Simulation summary

HSE06 run on Y3ZnGa2 [P-3m1], neutral Y vacancy (next to 5 Ga and 3 Zn), 36-atom cell finished: mean density of states in a window of roughly ±0.4 eV centred on EF = 0.480 states/eV per atom
HSE06 run on In₃ScLi₄Te₈ [C2/m] finished: formation energy = -0.80 eV atom⁻¹
r2SCAN+SOC run on RhTi₂C [R3̄m], (112̄0) surface plane, 8.9 Å film finished: calculated VBM–CBM gap = 0.00 eV
PBEsol run on Sn₄AgAuNiCo [Cm] finished: longitudinal sound velocity vl (polycrystalline) = 4.097 km/s, transverse wave speed cT in a polycrystalline solid = 2.051 km/s, θD from elastic constants = 256.1 K
r2SCAN+D3(BJ) run on AgS₂ [Fmmm] finished: lattice parameter a = 3.709 Å, b-axis lattice constant = 10.52 Å, lattice constant c = 12.69 Å, density ρ = 4.617 g/cc, average distance from each atom to its closest neighbor = 2.201 Å, average interlayer spacing = 6.343 Å
PBEsol run on ZnV2O4 [I41/amd], Cu substituting for Zn, 1 in 4 (remark: not the ground state; doubtful: the cell isn't fully relaxed) finished: mean density of states in a window of roughly ±0.4 eV centred on EF = 0.675 states/eV per atom, spin polarization near the Fermi level = 71.82 %, total magnetization of the cell = 14.22 Bohr magnetons, max. atomic spin moment ms = 1.411 Bohr magnetons
PBEsol+DMFT run on MnHgF₆ [R3̄] finished: largest long-lived d-shell local moment in the paramagnetic state = 2.960 Bohr magnetons, maximum instantaneous local moment of a d shell = 3.108 Bohr magnetons
r2SCAN run on Sr2CaGa2Ge2 [Immm], (010) surface, 11.6 Å film finished: surface formation energy = 0.95 J m⁻²
PBEsol run on titanium [R3̄m], (112̄0) surface plane, 4.3 Å film finished: mean density of states in a window of roughly ±0.2 eV centred on EF = 1.752 states/eV per atom
r2SCAN run on V₃Ag₂S₆Se [P6̄2m] finished: formation energy = -0.84 eV atom⁻¹
r2SCAN run on SrPd2GeP [I4mm], neutral Ge vacancy, 25-atom cell finished: mean radial displacement of the defect's first coordination shell (positive outward) = 0.374 Å, displacement d_max of the most displaced host atom = 0.471 Å
r2SCAN run on ZnAl4GeN6 [Cm], C substituting for N (site 4 of 4), 1 in 18 finished: total magnetization of the cell = 1 Bohr magnetons, max. atomic spin moment ms = 0.408 Bohr magnetons
MS1 run on Pt₅Cr [P4/mmm], (110) surface plane, 5.7 Å film (remark: doubtful) finished: WF = 5.46 eV
rMS-RPBEl run on CaSnTeO6 [P312], (11-20) surface, 10.6 Å film (remark: doubtful: it includes the strain energy of another functional's geometry) finished: surface formation energy = 1.16 J m⁻²
HSE06 run on Ga₅InN₅Sb [P3m1], neutral N-site vacancy (site 1 of 5), 36-atom cell, from the pure elements (remark: doubtful: it includes the strain energy of another functional's geometry) finished: E_f = 2.48 eV
r2SCAN+D3(BJ) run on Ti₂Al₂BaO₈ [P3̄], (101̄1) surface plane, 4.1 Å film finished: CBM depth below vacuum = 1.99 eV
PBEsol run on MoHfGe [Pnma], (100) surface plane, 10.4 Å film finished: surface formation energy = 2.94 J m⁻²
PBEsol run on Sn₂Ru [I4/mcm], Ge replacing Sn, 25% Ge finished: mean density of states in a window of roughly ±0.4 eV centred on EF = 0.644 states/eV per atom
r2SCAN run on MgCa₂BaSe₄ [Cmcm], As replacing Se (next to 4 Ca), 1 in 16 finished: energy of substitution = 2.83 eV
vdW-DF run on CuNiCo₄ [P3m1], (112̄0) surface plane, 6.1 Å film finished: WF = 4.11 eV
r2SCAN run on GaIn₂PAs₂ [Pm], Ge replacing As (site 4 of 4), 1 in 8 finished: energy of substitution = 1.40 eV
r2SCAN run on Ga₃CoSc [Pm3̄m], neutral Ga-site vacancy (14-fold site), 30-atom cell, from the pure elements finished: E_f = 0.74 eV
HSE06 run on Al₂InSb₃ [Cc], (010) surface plane, 6.7 Å film finished: calculated Eg (direct) = 0.878 eV
r2SCAN+SOC run on InHfSc₂ [P4/mmm], (110) surface plane, 4.6 Å film finished: surface formation energy = 1.22 J m⁻²
LDA run on Ni₄Pt₃Fe [Immm], (010) surface plane, 3.7 Å film finished: magnetic moment per atom = 0.91 μB per atom
LDA run on Ca2Ru3O8 [P1] (remark: doubtful: the moment doesn't fit the electron count, so bands are partly filled on this k-mesh) finished: max. atomic spin moment ms = 1.002 Bohr magnetons
AM05 run on Bi₂STeI₂, sheet finished: calculated maximum gap around the Fermi energy = 1.466 eV, calculated energy gap between occupied and unoccupied states = 1.466 eV
HSE06 run on Al₇P₃As₃Sb [Imm2], neutral P-site vacancy (site 1 of 3), 28-atom cell finished: calculated energy gap between occupied and unoccupied states = 0.000 eV
EV93 run on SnPdSe₄, Pt replacing Pd in a sheet, 1 in 6 finished: calculated maximum gap around the Fermi energy = 0.666 eV, calculated energy gap between occupied and unoccupied states = 0.666 eV
PBEsol run on Al₄Ga₃InAs₈ [Pm], neutral As-site vacancy (site 7 of 8), 64-atom cell (remark: doubtful: the moment doesn't fit the electron count, so bands are partly filled on this k-mesh) finished: total magnetization of the cell = 0.750 Bohr magnetons, max. atomic spin moment ms = 0.072 Bohr magnetons
PET-OMAD-S (machine-learned potential) run on Mg3PtAl3Ge2 [P-62m], (10-10) surface, 5.8 Å film finished: surface formation energy = 1.03 J m⁻²
BLYP run on PdCuSn4 [Fmmm] finished: mean density of states in a window of roughly ±0.4 eV centred on EF = 0.416 states/eV per atom